DFT results

- Bi$_3$O$_2$SeSI in #104: r²SCAN+rVV10 computed smallest direct band-gap energy E$_g$,dir 0.90 eV
- ordered Mg$_{0.5}$Cd$_{0.25}$Zn$_{0.25}$O in #121: HSE06 hybrid DFT computed smallest direct band-gap energy E$_g$,dir 3.00 eV, computed band gap with SOC 2.99 eV, density 4.69 g/cc, formation energy ΔE$_{cp}$ relative to the most competing phases 76 meV atom⁻¹